compound, system, functional, remark, quadrupole coupling C_Q of ¹⁷O [MHz]
amorphous InGaZnO4 cooled from the melt at 3 K/ps, "O atom (bonded to 1 Ga and 2 Zn; 3.06 Å from the defect) at an O vacancy (charge 0; the missing O was bonded to 3 In; nearest metals In at 1.9 Å, In at 2.0 Å, In at 2.1 Å, Zn at 2.9 Å and Ga at 3.4 Å)", HSE06 on r2SCAN geometries, such values missed their lab check; a learned potential made the glass, 5.39